Calculated properties

- Ba3PtS2 [Immm]: r2SCAN+rVV10 shifted to the HSE06 gap computed energy difference ΔE (absorption onset minus band gap) 0.03 eV, threshold energy for direct absorption of 10 per micrometer 2.84 eV, direct contribution to the absorption coefficient at 589 nm 0.00 per μm, ideal PCE at 0.5 μm absorber thickness (direct transitions only) 10.8 %
- YAlS3 [R-3]: r2SCAN shifted to the HSE06 gap refractive index at 589 nm (E ⊥ c) 2.61, refractive index n in the crystallographic c direction at λ = 589 nm 2.62
- Ni2Zn2Al [Imma]: DFT (r2SCAN) 44 component of the elastic stiffness tensor in Voigt notation 50.3 GPa, 55 component of the elastic stiffness tensor in Voigt notation 37.3 GPa, 66 component of the elastic stiffness tensor in Voigt notation 92.3 GPa
- PdAu2Zn [P4/mmm]: DFT (r2SCAN) Re εr at 633 nm wavelength -11, imaginary dielectric function ε2(633 nm) 23
- Zr5Zn3 [I4/mcm]: DFT (r2SCAN) magnetic moment 0.40 μ_B/atom
- La4FeIn [Immm]: DFT (r2SCAN) electron occupation of the 5s subshell per indium atom 1.2, In 5s-band center vs. EF (occupied states) -5.24 eV, electron occupation of the 5p subshell per indium atom 2.2, In 5p-band center vs. EF (occupied states) -1.22 eV
- CsHPO3F [P-1]: DFT (r2SCAN) electron occupation of the 2p subshell per oxygen atom 5.0, VBM-referenced center of mass of the occupied O 2p partial DOS -2.29 eV, electron occupation of the 2p subshell per fluorine atom 5.6, VBM-referenced center of mass of the occupied F 2p partial DOS -4.83 eV
- BeB2C2 [Pmmn]: DFT (r2SCAN) dE_g/dP -16.8 meV/GPa, computed band gap volume deformation potential 2.91 eV, computed direct band gap deformation potential ∂Eg,dir/∂ln V 2.92 eV, bulk modulus −V(∂P/∂V) 173 GPa